Calculated properties

crystal; system; functional; remark; H-Hf distance of the bond formed in the reaction, in the product geometry [Å]
amorphous HfO2 surface with an OH density of 6.7 nm⁻²; "reaction C4H9S* + H2 → BuSH + H* at a full inhibitor layer of butanethiol (bound by BuSH + OH* → C4H9S* + H2O; 3.3 per nm²), 1.19 nm² supercell"; r2SCAN+rVV10; one patch of a glass that a learned potential made; 1.91